First-principles data

a collision-limit estimate on ωB97M(2)//PBE0-D3(BJ) gives the gas-phase reaction HfI → Hf + I (remark: not checked against measurements; spin-orbit coupling is treated only roughly) a log10 of an upper bound on the high-pressure rate constant in s⁻¹ (200 °C) of -19.8, a log10 of an upper bound on the high-pressure rate constant in s⁻¹ (300 °C) of -13.8 and a log10 of an upper bound on the high-pressure rate constant in s⁻¹ (400 °C) of -9.6. r²SCAN+rVV10 on rev-vdW-DF2 geometries gives an ordered monolayer of the amine C10H6F17N (R-NH2 → RNH2*, R = 1H,1H,2H,2H-perfluorodecyl) on bare monoclinic HfO2(001) (1.9 molecules per nm², 1 per cell) (remark: not checked against measurements) a reaction energy per molecule (from the uncoated surface and the gas, negative if favourable) of -2.48 eV. r²SCAN+rVV10//rev-vdW-DF2 predicts that the surface reaction cyclo[CCCH₂CCCHCHCH]* → CH₂CCCHCHCHCC* over the Al/Ir-terminated (110) plane of IrAl (remark: the same calculation in rev-vdW-DF2 missed its lab check; the barrier may be too low, as DFT didn't follow the whole path) has an activation barrier from the adsorbed reactant of 1.15 eV. HISS predicts that Cl on O's site in amorphous Ga-Zn oxide (Ga:Zn = 1:5) (at an O site originally bonded to Ga at 1.82 Å, Ga at 1.84 Å, Zn at 1.98 Å) (remark: a learned potential made the glass; not checked against measurements; one site in one model) has a reaction energy of filling the O vacancy (negative if favourable) (from ½Cl2, charge 0 when empty and +1 when filled, Fermi level at the conduction band minimum) of -1.51 eV and a reaction energy of filling the O vacancy (negative if favourable) (from ½Cl2, charge +2 when empty and +1 when filled, Fermi level at the conduction band minimum) of -2.32 eV. optB88-vdW//rev-vdW-DF2 predicts that the CH₃CH(CH₂)NC(CH₃)NC(CH₂)CH₂ adsorbate on Cu(111) (remark: the same calculation in rev-vdW-DF2 missed its lab check) has a formation energy (against CH4(g), NH3(g) and H2(g)) of 8.22 eV. transition-state theory on optB88-vdW//r²SCAN+rVV10 gives tricarbonyl(trimethylenemethane)ruthenium adsorbed on a full inhibitor layer of butanoic acid (bound by nPrCOOH + OH* → C4H7O2* + H2O; 0.7 per nm²) on methylated amorphous SiO₂ as a model for SiOCH, with 2.8 Si–CH₃ nm⁻² and 1.4 OH nm⁻² (cell footprint 1.45 nm², gas pressure set to 10 Pa) (remark: not checked against measurements; one patch of a glass that a learned potential made; the slab may have a lower form; with estimated vibrations) a log10 of the equilibrium fractional coverage by the intact molecule, ignoring reactions (250 °C) of -7.4. HSE06-D3(BJ)//r²SCAN+rVV10 gives the ligand transfer F* + BCl3 → Cl* + BFCl2, which hands Cl to a top In atom (originally bonded to 3 O and 3 F) on surface-fluorinated bixbyite In₂O₃(111) (F coverage: 3.4 atoms/nm²) (in-plane supercell area: 1.78 nm2) (remark: not checked against measurements) an adsorption energy before reaction (negative if bound) of -1.96 eV, a reaction energy (from the separated reactants to the separated products) of -1.11 eV, a reaction energy (from the separated reactants to the adsorbed products, before desorption) of -1.37 eV and a desorption energy of the gaseous product of 0.25 eV. LAK on r²SCAN geometries gives a Ga atom (bonded to 4 O; 2.90 Å from the defect) at an O vacancy (charge +2; the missing O was bonded to 1 Ga and 2 Zn; nearest metals Ga at 1.9 Å, Zn at 2.9 Å, Ga at 2.9 Å, Zn at 3.0 Å and Zn at 3.1 Å) in amorphous gallium zinc oxide with an atomic Ga:Zn ratio of 2:1 (remark: such values missed their lab check; a learned potential made the glass) a quadrupole coupling C_Q of ⁷¹Ga of -18.3 MHz. PBEsol on r²SCAN geometries gives Ru migration by the vacancy mechanism in Nb [Im-3m] (on Nb's site, paired with a vacancy of Nb) (remark: the same calculation in r2SCAN missed its lab check on differences between solutes) an activation energy of diffusion with equilibrium vacancies of 4.39 eV and an activation energy of diffusion at a fixed vacancy concentration of 1.53 eV. DFT-HSE06 gives C in place of Si close to the boundary between the SiO₂ film and the 4H-SiC(11̄00) substrate (1.1 Å into the 4H-SiC from interface 1, at a site bonded to 3 C + 1 O) (remark: one site in one model) a net spin moment (charge state +1) of 1 μB, a length of the C atom's shortest bond, to O (charge state +1) of 1.31 Å, an intrinsic atomic orbital (IAO) charge of the C atom (charge state +1) of 0.40 e and a largest Hirshfeld spin of one atom, on C (charge state +1) of 0.55 μB. PW6B95-D3(BJ)//ωB97X-D3(BJ) predicts that the product complex of the gas-phase oxygen transfer Ir(EtCp) + N2O → IrO(EtCp) + N2 (triplet) (remark: not checked against measurements; strong spin-orbit coupling is left out) has an enthalpy at 298 K relative to the separated reactants of -354.5 kJ/mol. r²SCAN + T-matrix gives the Ce_Al defect in Al1 N1 (defect charge of +1) (remark: not checked against measurements; the defect's scattering is probably a little low; a weak resonance can come from the cell's size) a resonant phonon-scattering frequency of 2.6 THz.